Simulation summary

compound  symmetry  case  method  remark  result  experiment
ZrWCoSi2  No. 119  +3% biaxial strain in the (110) plane  SevenNet-l3i5 (machine-learned potential)  -  volume 16.0 Å³ per atom  -
Ca2InSn  No. 123  -  HSE12s  doubtful  mean Fermi velocity 7.561 10⁵ m/s  -
HfTi2Al4  No. 139  -  r²SCAN  -  energy of formation -0.44 eV per atom  -
SrHfO3  No. 148  -  r²SCAN  -  lattice constant a 5.648 Å; lattice constant c 16.07 Å; density 7.051 g/cm³; mean distance to the nearest neighbour 2.131 Å; shortest distance from O to its first shell of neighbours 2.051 Å; longest distance from O to its first shell of neighbours 2.156 Å  SrHfO3 (orthorhombic perovskite, Pnma): density 7.6 g/cm³
TiW3  No. 12  -  HSE  -  calculated band gap 0.00 eV  -
SnPt2S2Se4  C2  -  PET-OMat-S+D3(BJ) (machine-learned potential)  doubtful: it relaxed to a cell whose proportions differ from the given one's by over 8%; without LO-TO splitting  top optical phonon 312 cm⁻¹  -
Au2CaSiSe2Te2  C2  -  r²SCAN  doubtful: the cell's symmetry or starting geometry may have kept it from a lower structure  volume 26.9 Å³ per atom  -
NOBrF4  No. 108  at 3 GPa  DD-r2SCANH  -  calculated smallest direct gap 4.931 eV  -